Computed values

r²SCAN+rVV10 gives the band of the bend of OH bonded to two Hf (the higher in wavenumber of 2 such; 2 modes per cell) at the reacting site before the step O-H* + MoO2Cl2 → O-MoO2Cl* + HCl on hydroxylated m-HfO2(-111) (2.3 terminal OH and 2.3 μ-OH per nm²) (1.3 nm² per periodic cell) (remark: such values missed their lab check in r2SCAN+rVV10) an ω_harm (intensity-weighted mean) of 1084 cm^-1 and a ν̃_harm with H replaced by ²H of 786 cm^-1.